Calculated properties

Task: estimate the r2SCAN+rVV10 result for Mo on Pb's site in galena (PbS) (Fm-3m).
Answer: distance from the Mo atom to its nearest neighbour, S (charge +1) 2.55 Å and displacement of the Mo atom from the lattice site (charge +1) 0.02 Å